r²SCAN gives tetragonal Mg₂Zr₂Al (I4/mmm) a formation energy from the elements of -0.2 eV/atom.

HSE gives In2SnSTe2 (P3m1) a formation energy from the elements of -0.3 eV/atom.

HSE predicts that trigonal CaLa₂Te₃ (P3̄m1) has a formation energy from the elements of -1.8 eV/atom.

MS2 gives tetragonal Co₂NbSi₂ (I4/mmm) (remark: doubtful: it includes the strain energy of another functional's geometry) a formation energy from the elements of -0.5 eV/atom.

LDA predicts that trigonal B₄Al₂PSb₅ (P3m1) has a formation energy from the elements of 0.2 eV/atom.

HSE predicts that CdInGaSiO6 (R3) has a formation energy from the elements of -1.9 eV/atom.

r²SCAN gives monoclinic Mg₄ZnHgO₆ (C2/m) a formation energy from the elements of -2.2 eV/atom.

PET-OMAD-S (machine-learned potential) gives trigonal Ga₃BN₃P (P3m1) a formation energy from the elements of -0.5 eV/atom.